DFT results

[SevenNet-l3i5 (machine-learned potential)] Ge2ZrSnO6 [P4/mmm]: elastic stiffness constant C44 = 35.45 GPa
[PET-MAD-S 1.6+D3(BJ) (machine-learned potential)] ordered InP0.5As0.5 [P-4m2, No. 115], +2.4% (001) biaxial strain: lowest Γ-point phonon frequency excluding acoustic modes (imaginary reported as negative) = 63.51 cm⁻¹